Simulation summary

Within ωB97M-V//ωB97X-D3(BJ), gaseous CF3CFCF2CF2CF2CF3 (remark: not checked against measurements) is found to have an adiabatic electron affinity of 2.82 eV.